Within r2SCAN on r2SCAN+rVV10 geometries, a Br atom (bonded to H, and to Al of the surface; donating an H bond to F) of intact adsorbed HBr on a-Al₂O₃ (7.2 F/nm²) (adsorbed at an areal density of 0.90/nm²) (remark: one small patch, and a learned potential made the glass; the surface is metastable, as it has a lower form; a bond of the surface opens) is found to have a Bader charge of Br (ground state) of -0.35 e, a Bader charge of Br (with the core hole, counting its charge) of 0.28 e and an adsorbate's gain of Bader electrons with the core hole (which overstates the charge transfer) of 0.17. the TiSi(210) slab (bulk axes b < c < a) with a layer of Cl adatoms on its Si-terminated surface (slab cell with a surface area of 0.97 nm²) was studied in RPBE//rev-vdW-DF2 (remark: not checked against measurements), where its mean formation energy per adsorbate (1.0 per nm², against Cl2(g)) equals -2.02 eV, its mean formation energy per adsorbate (2.1 per nm², against Cl2(g)) equals -2.00 eV, its mean formation energy per adsorbate (3.1 per nm², against Cl2(g)) equals -1.96 eV, its mean formation energy per adsorbate (4.1 per nm², against Cl2(g)) equals -1.94 eV, its mean formation energy per adsorbate (6.2 per nm², against Cl2(g)) equals -1.71 eV and its mean formation energy per adsorbate (7.2 per nm², against Cl2(g)) equals -1.63 eV. Within r2SCAN on r2SCAN+rVV10 geometries, a Mo atom (in Cl4Mo; bonded to 4 Cl, and to O of the surface) of the adsorbed product of the step O-H* + MoCl5 → O-MoCl4* + HCl on α-cristobalite SiO2(101) with 4.9 single silanols per nm² (coverage 0.61 per nm²) (remark: the product may have lower forms; less sure, as electrons probably drifted into a level that the hole pulls down) is found to have a Bader charge of Mo (with the core hole, counting its charge) of 1.87 e, a local spin moment of Mo (with the core hole) of 0.71 μB and an adsorbate's gain of Bader electrons with the core hole (which overstates the charge transfer) of 0.37. Nb(CH₃O)₂ adsorbate on NbSi₂(101̄2), Si-terminated was studied in optB88-vdW//rev-vdW-DF2 (remark: the same calculation in rev-vdW-DF2 missed its lab check), where its formation energy (against Nb(s), CH4(g), H2O(g) and H2(g)) equals -0.64 eV. graphitic-like hexagonal GaN (planarity enforced) with all-Sc cation columns along c making up 16.7% of the cation sites (variable-cell relaxation to zero stress, Ga₄₀Sc₈N₄₈ supercell) was studied in r2SCAN+rVV10, where its lattice constant a equals 3.379 Å and its lattice constant c equals 4.596 Å. Within RPBE//rev-vdW-DF2, the splitting of surface-bound MoO(NH)Cl₂ into surface-bound MoONCl₂ and one hydrogen adatom on the (001) face of beta-Mo₂N terminated by molybdenum and nitrogen (remark: this method puts whole depositions too far uphill) is found to have a reaction energy (each species adsorbed separately) of 0.13 eV. Within r2SCAN ΔSCF, an In atom (neighbours O at 2.16, 2.19, 2.19 and 2.29 Å; H at 1.72 Å; nearest metal Ga at 2.93 Å; 1.72 Å from the defect) at an O vacancy holding one H (charge -1; as H on metal; the missing O was bonded to 3 In; nearest metals In at 1.6 Å, In at 1.9 Å, In at 2.1 Å, Zn at 3.0 Å and Zn at 3.3 Å) in low-density a-InGaZnO₄ (ρ = 4.75 g/cm³) (remark: not checked against measurements; a learned potential made the glass; it may ionize in a larger cell; metals trap two of the electrons, and in HSE06 such forms are almost never as stable as charge +1; without the cell's charged background, about 0.2 eV higher per unit of positive charge) is found to have a core-level In 3d binding-energy shift (relative to its element's mean in the defect-free film) of -0.39 eV. the aqueous cleavage of the Si-Si bond of Si(BH3⁻)(SiH3)(OH)-SiH3 (a cluster model of silicon with boron) by water (direct reaction in pure water with 3 more waters included explicitly, no intermediate adduct) was studied in PBE0-D3(BJ)/SMD//B3LYP-D4 (remark: this method missed its lab check; the change with temperature is unreliable), where its log10 of the Eyring rate per bond in s⁻¹ (80 °C, in pure water) equals -5.3 and its log10 of the Eyring rate per bond in s⁻¹ (160 °C, in pure water) equals -3.5. Within scalar-relativistic r2SCAN, a pair of neutral Br and Sr atoms in vacuum (lowest electronic state found, unrestricted calculation) is found to have a net number of unpaired spins (1.3 Å apart) of 3, a net number of unpaired spins (1.4 Å apart) of 1, a net number of unpaired spins (1.5 Å apart) of 1, a net number of unpaired spins (1.6 Å apart) of 1, a net number of unpaired spins (1.8 Å apart) of 1 and a net number of unpaired spins (2 Å apart) of 1. Within HSE06, vacant O site near the boundary between non-crystalline Al₂O₃ and non-crystalline InGa₃Zn₂O₈ (at a depth of 2.6 Å in amorphous InGa₃Zn₂O₈ from interface 1, with 1 Ga and 2 Zn nearest neighbors) (remark: one site in one model; one charge is only metastable; the glass itself may hold the carrier; includes a wider rearrangement of the stack; not converged with the cell's size; a lower structure may be missing; this method missed its lab check; includes rebonding) is found to have a vertical level above valence band of amorphous InGa3Zn2O8 (charge +1 to +2) of 1.00 eV, a relaxation energy after the vertical transition (charge +1 to +2) of 2.22 eV and a mass-weighted displacement ΔQ between the charge states (+2/+1) of 18.3 amu^½ Å. a shorted parallel-plate capacitor made of (0001)-oriented WZ Ga₀.₆₇Sc₀.₃₃N and (111)-oriented, niobium-terminated NbN electrodes (8 cation layers thick, ordered alloy with zigzag minority-cation chains, rock-salt NbN strained to match the film, abrupt single-domain model, interface with the polarization pointing away from it) was studied in r2SCAN+rVV10 (remark: not checked against measurements; the electrode is strained by up to 6.2%), where its areal density of contacts from the film's Ga to the electrode's Nb equals 21.1 per nm², its shortest length of contacts from the film's Ga to the electrode's Nb equals 3.31 Å and its mean length of contacts from the film's Ga to the electrode's Nb equals 3.34 Å. the first transition state in the aqueous cleavage of the Si-Ge bond of Si(GeH3)(OH)2-GeH3 (a cluster model of SiGe) by F⁻ with NH4⁺ (3 further explicit waters, etchant at 1 mol/L, its parts already together, associative path; at this point: Si-F forms) was studied in ωB97M-V/SMD//B3LYP-D4, where its Si-Ge Wiberg bond order (bond to the leaving group) equals 0.83, its intrinsic atomic orbital charge on the central Si equals 1.22 e, its intrinsic atomic orbital charge on the leaving Ge equals 0.08 e and its Si-F Wiberg bond order (forming bond) equals 0.23. Within harmonic transition-state theory on rev-vdW-DF2, the dissociation of adsorbed AlH₂(N(CH₃)₃) into adsorbed AlH₂ and adsorbed N(CH₃)₃ on Co(0001) (remark: this method missed its lab check on barriers; only an estimate, as no saddle converged; a reactant or product has no intact minimum; further bonds break past the saddle) is found to have a log10 of the forward rate constant in s⁻¹ (200 °C) of -1.2, a log10 of the forward rate constant in s⁻¹ (300 °C) of 1.3 and a log10 of the forward rate constant in s⁻¹ (400 °C) of 3.0. Zn on Nb's site at the top of the slip by 1/2[1-11] on (110) in Nb [Im-3m] was studied in r2SCAN (remark: not checked against measurements), where its segregation energy (on the site nearest the fault plane, negative if bound) equals -0.028 eV and its change in the fault energy per 1% of sites (estimated for a dilute random solution) equals 3.1 mJ/m². the Σ21 (541)[-111] symmetric tilt grain boundary in fcc Ir was studied in PBEsol with spin–orbit coupling + Landauer transport (remark: the same calculation in r2SCAN missed its lab check), where its specific resistance equals 0.477 fΩ m², its mean electron reflection probability equals 47.8 % and its Landauer conductance per area equals 1.004 ×10¹⁵ S/m². The removal of one surface atom as NH3(g) on OH/H₂O-terminated GaN(0001) (3:1, one ligand on every top Ga) after HF adsorption at 1.0 nm⁻² (1.05 nm² slab cell) was studied in HSE06//r2SCAN+rVV10 (remark: not checked against measurements; an upper bound; the polar slab has an unscreened field; the starting surface has a lower form), where its removal energy (at the easiest site found, with any ligands taken from the surface) equals 1.43 eV. Within one-shot HSE06 on r2SCAN+rVV10 orbitals and geometries, an m-HfO₂ (111) slab in vacuum (P21/c, 5 cation layers) (3 NH₃(ads) per side per cell, cell area 49 Å²) (remark: not checked against measurements) is found to have a surface energy (mean of both faces, relative to the crystal and free NH3 at 0 K) of 0.49 J/m², an energy relative to the bulk monoclinic (P21/c) phase and free NH3 at 0 K of 149.9 meV per cation and an energy change from the bare film (per NH3 taken up, negative if favorable) of -0.866 eV. Within PBEsol + Boltzmann transport with a constant mean free path, La₃Ta₂N₆ [I4/mmm] (relaxed using the r2SCAN functional) (remark: the same calculation in r2SCAN missed its lab check; so anisotropic that a polycrystal's value can lie far from the mean) is found to have an apparent carrier density from the size of the mean Hall coefficient at 295 K of 0.297 ×10²² cm⁻³ and a Hall mobility at 295 K per nm of mean free path of 5.89 cm²/(V s). Within transition-state theory on r2SCAN+rVV10, the reaction Si-N + H2O → Si-OH + H-N of one molecule with one Si-N bond in Si₂₈B₂₄N₅₄C₈H₁₀ model of amorphous SiBCN with 8 at.% hydrogen (single representative site, Si-N length 1.72 Å, attacked Si coordination 3 N + 1 C, leaving N coordination 1 B + 2 Si, angles at N of 108 and 117 deg to the bond) (remark: not checked against measurements; the glass is a bond-switching model; other bonds change too; this glass's gap and easiest reactions may be those of defects; the attacked bond doesn't fully break; no tunnelling or back reaction) is found to have a log10 of the rate per bond in s⁻¹ (in equilibrium with the gas at 1 bar, 400 °C) of -19.6 and a log10 of the rate per bond in s⁻¹ (in equilibrium with the gas at 1 bar, 900 °C) of -9.4. Within TASK on r2SCAN+rVV10 geometries, the Rh(110)/w-AlN(0001)/Rh(110) capacitor in short circuit (single-domain film of 8 cation layers, abrupt interfaces, fcc-Rh coherently strained to the film) (remark: not checked against measurements) is found to have an out-of-plane electric field in the film (negative if it opposes the polarization) of -6.5 MV/cm. Within PBE0-D3(BJ)//ωB97X-D3(BJ), the gas-phase dissociative ionization e⁻ + SnMeF3 → SnMeF2⁺ + F + 2 e⁻ (remark: not checked against measurements) is found to have a thermochemical threshold energy at 0 K of 13.07 eV. the gas-phase oxidative addition MoCp(CO)(NO) + CH3OH → MoH(CH3O)Cp(CO)(NO) was studied in ωB97X-V, where its Hirshfeld charge on the Mo in the first reactant equals 0.43 e. Within rev-vdW-DF2, gaseous GeBr4 (from the crystal with space group Pa-3, 8 formula units per primitive cell) is found to have a dipole moment of 0.00 D, a lowest harmonic wavenumber of 70 cm-1 and a mean Ge-Br bond length of 2.302 Å. gaseous MoCl2Br3 (name: tribromodichloromolybdenum) was studied in ωB97M-V//ωB97X-D3(BJ) (remark: not checked against measurements; a ground state's spin is unsure), where its adiabatic ionization energy equals 9.23 eV. Ta(NH2)Cl adsorbed on N-terminated ε-TaN(10-11) was studied in RPBE//rev-vdW-DF2 (remark: the same calculation in rev-vdW-DF2 missed its lab check), where its formation energy (against Ta(s), HCl(g), NH3(g) and H2(g)) equals -2.50 eV. Within r2SCAN+rVV10, cluster of 6 Al atoms on Al(111) (minimum-energy configuration found, non-reacted with the surface) (remark: this method missed its lab check; a larger cell may hold a lower, longer shape) is found to have a binding energy per atom against isolated adatoms (positive if bound) of 0.52 eV, an energy to detach one atom as an isolated adatom of 0.72 eV, an energy per atom relative to the bulk metal of 0.35 eV, a binding energy per atom against free atoms (positive if bound) of 3.39 eV, an energy to split into adsorbed clusters of 4 and 2 atoms of 1.03 eV and an energy to split into adsorbed clusters of 3 and 3 atoms of 0.98 eV. a pair of neutral Li and Cs atoms in vacuum (lowest-energy electronic state found) was studied in scalar-relativistic r2SCAN, where its energy of the next electron configuration found above the lowest (0.1 Å apart) equals 0.07 eV, its energy of the next electron configuration found above the lowest (0.125 Å apart) equals 0.55 eV, its energy of the next electron configuration found above the lowest (0.2 Å apart) equals 0.73 eV, its energy of the next electron configuration found above the lowest (0.25 Å apart) equals 0.48 eV, its energy of the next electron configuration found above the lowest (0.3 Å apart) equals 0.75 eV and its energy of the next electron configuration found above the lowest (0.4 Å apart) equals 0.13 eV. Within ωB97M-V without VV10//ωB97X-D3(BJ), gaseous IrCp(CO)(SMe2) (name: carbonyl(cyclopentadienyl)(dimethyl sulfide)iridium) (remark: not checked against measurements) is found to have a mean static electronic polarizability of 22.8 Å³. Within r2SCAN-D4/SMD//B3LYP-D4, aqueous-phase acidic hydrolysis of the silicon–nitrogen bond by H₃O⁺ in silicon nitride modeled as the Si(NH₂)₂F-NHSiH₃ cluster (1 further explicit water, etchant at 1 mol/L, associative path) (remark: this method missed its lab check; with so few waters the separated reactants lie too high, so the etchant seems too reactive) is found to have a Gibbs energy of the reactant complex relative to the separated reactants (25 °C) of -20.4 kJ/mol, a Gibbs energy of the first transition state relative to the separated reactants (Si-O forms, 25 °C) of -10.5 kJ/mol, a Gibbs energy of the first intermediate relative to the separated reactants (adduct, 25 °C) of -34.4 kJ/mol, a Gibbs energy of the second transition state relative to the separated reactants (2 H transfers, 25 °C) of -16.5 kJ/mol, a Gibbs energy of the second intermediate relative to the separated reactants (adduct, 25 °C) of -95.8 kJ/mol and a Gibbs energy of the third transition state relative to the separated reactants (Si-O forms and H transfer, 25 °C) of -29.7 kJ/mol. a random fcc Al0.917Zn0.083 alloy was studied in r2SCAN, where its lattice constant a equals 3.987 Å, its mean Al-Al bond length equals 2.821 Å, its mean Al-Zn bond length equals 2.810 Å and its mean Zn-Zn bond length equals 2.819 Å. Within r2SCAN, interstitial H in amorphous In-Ga-Zn oxide (In:Ga:Zn = 3:2:1) (charge -1, with H bonded to In at 1.79 Å, In at 1.88 Å, and 2.60 Å from the nearest O) (remark: a learned potential made the glass; this method's wavenumbers just missed their lab check) is found to have a highest harmonic wavenumber of H of 1825 cm-1 and a Bader charge of H of -0.42 e. Vacancy-mediated migration of Co in Ti₃SiC₂ [P6₃/mmc] (on the Si sublattice, in a pair with one Si vacancy) was studied in HSE06 on r2SCAN geometries (remark: not checked against measurements; a lower path may be missing; a hybrid on so coarse a k-mesh is unreliable in a metal; activation energies built on it missed their lab check), where its migration barrier (within the (001) plane) equals 0.81 eV.